Computed values

PET-OMat-S (machine-learned potential) gives a neutral tantalum-site vacancy (9-fold site) in tetragonal Ta3Cu2 [I4/mmm] (in the copper-rich limit, using a cell of 25 atoms) a formation energy E_f of 2.6 eV.
MS1 predicts that a neutral Sb vacancy (site 3 of 4) in Ga5AlAs2Sb4 [Pm] (24-atom cell, from the pure elements) (remark: doubtful: it includes the strain energy of another functional's geometry) has a formation energy E_f of 2.8 eV.
hybrid DFT (HSE06) predicts that cadmium substituting for silicon in CaF2-type CoSi2 (12.5% Cd doping) has a N(E) within ~0.4 eV of EF of 0.302 states/eV per atom.
r2SCAN+SOC gives the (100) surface of Pt2Sn [I4/mmm] (5.9 Å film) a work function Φ of 4.9 eV.
SevenNet-0 (machine-learned potential) gives the (100) surface of Mg4Rh3Cu [I4/mmm] (10.9 Å film) a surface energy of 1.4 J m⁻².
DFT-LDA predicts that the (010) orthorhombic Sc6Zn5Sn surface [Cmmm] (film thickness 7.1 Å) (remark: doubtful: it includes the strain energy of another functional's geometry) has a surface energy of 1.6 J m⁻².
HISS predicts that the (001) tetragonal CrBr2 surface [P42/mnm] (film thickness 3.7 Å) has a magnetic moment of 1.3 μB per atom.
PET-OMat-S (machine-learned potential) gives Cu2InAlTe4 [I-4] a compression modulus of 46 GPa.
DFT-LDA gives the (010) surface of SrN6 [Fddd] (5.7 Å film) an ionization potential of 6.2 eV.
DFT (PBEsol) predicts that a (0001) thin film of AcAt3 (about 12 Å thick, with chlorine in place of the outermost astatine) has a theoretical direct gap Eg,dir of 2.047 eV.
DFT (PBEsol) gives the (110) monoclinic In8Sn3 surface [C2/m] (film thickness 4.3 Å) (remark: doubtful) a N(E) within ~0.2 eV of EF of 0.460 states/eV per atom.
HISS predicts that a neutral sulfur-site vacancy (site 4 of 4) in monoclinic Sc5S7 [C2/m] (36 atoms/cell) has a N(E) within ~0.4 eV of EF of 0.185 states/eV per atom.